Calculated properties

| Formula | Space group | Theory | Formation energy [eV/atom] | lab value |
|---|---|---|---|---|
| lithium lanthanum nickel phosphide LiLaNiP2 | #129 | DFT (r2SCAN) | -1.1 | - |
| Ba3PuSb2O9 | P-3m1 | DFT (r2SCAN) | -2.6 | - |
| La5Ge3Se | #193 | DFT (r2SCAN) | -1.2 | - |
| bismuth manganese selenide BiMnSe2 | #166 | r2SCAN+rVV10 | -0.5 | - |
| intermetallic Ti2RhPd9 | #123 | DFT (r2SCAN) | -0.4 | - |
| intermetallic Fe2Pt3Au | #123 | DFT (r2SCAN) | -0.2 | - |
| C8H7N3O2 | #2 | r2SCAN+rVV10 | -0.2 | - |
| Y8Te4SeS3 | R-3m | r2SCAN+rVV10 | -1.9 | - |
| Ag2Pb3Bi7Cu3S16 | #11 | DFT (r2SCAN) | -0.4 | - |
| iron boride Fe3B | #86 | DFT (r2SCAN) | -0.2 | - |
| Hf3TiC2Se2 | #156 | DFT (r2SCAN) | -1.3 | - |
| intermetallic Ca2Au3In | #44 | DFT (r2SCAN) | -0.7 | - |
| sodium neodymium holmium telluride Na4NdHo3Te8 | #166 | r2SCAN+rVV10 | -1.6 | - |
| ordered RaTe0.2S0.8 | #12 | r2SCAN+rVV10 | -2.2 | - |
| CeGdSi2Br2 | #156 | r2SCAN+rVV10 | -1.4 | - |
| LaNiAuSn2 | P4/nmm | DFT (r2SCAN) | -0.7 | - |
| thallium neptunium iodide TlNpI6 | #12 | r2SCAN+rVV10 | -0.8 | - |
| intermetallic Sr2MnPd3Sn4 | #115 | DFT (r2SCAN) | -0.6 | - |
| rubidium yttrium scandium telluride Rb4Y3ScTe8 | #166 | r2SCAN+rVV10 | -1.6 | - |
| intermetallic LaNi4Al6 | #187 | DFT (r2SCAN) | -0.6 | - |
| intermetallic Ti5Co4Au | #123 | DFT (r2SCAN) | -0.4 | - |
| Cs2KAt3 | #164 | r2SCAN+rVV10 | -1.5 | - |
| barium copper manganese sulfide BaCuMnS3 | #63 | DFT (r2SCAN) | -1.3 | - |
| intermetallic Pd2CuSn | #123 | DFT (r2SCAN) | -0.4 | - |
| Ti2Cr4Si3C3 | #15 | DFT (r2SCAN) | -0.4 | - |
| intermetallic Sc6MnBi2 | #189 | DFT (r2SCAN) | -0.5 | - |
| sodium beryllium indium bromide NaBeInBr4 | #11 | r2SCAN+rVV10 | -1.2 | - |
| intermetallic BaAg2Zn3 | #191 | DFT (r2SCAN) | -0.2 | - |
| TiF3 | Cmmm | r2SCAN+U | -3.7 | TiF3 (R-3c): formation enthalpy = -1435.5 kJ/mol (298.15 K) |
| manganese gold antimonide MnAuSb2 | #6 | DFT (r2SCAN) | -0.1 | - |
| intermetallic CoPtSn4 | #123 | DFT (r2SCAN) | -0.2 | - |
| CuAlBrCl3 | #1 | r2SCAN+rVV10 | -1.3 | - |